NiRu2Rh2 in C2/c was studied in r²SCAN, where its Ru quadrupolar coupling constant C_Q (absolute value) equals 21.1 MHz, its highest pure quadrupole resonance frequency of ruthenium equals 5.92 MHz, its V_zz(Rh) equals -2.52 ×10²¹ V/m² and its EFG asymmetry (Rh) equals 0.66.
Within r2SCAN+U, NaCaNpCl6 in No. 163 is found to have a Ca quadrupolar coupling constant C_Q (absolute value) of 0.801 MHz, a highest pure quadrupole resonance frequency of calcium of 0.172 MHz, a V_zz(Cl) of -4.15 ×10²¹ V/m², an EFG asymmetry (Cl) of 0.42, a Cl quadrupolar coupling constant C_Q (absolute value) of 8.20 MHz and a highest pure quadrupole resonance frequency of chlorine of 4.22 MHz.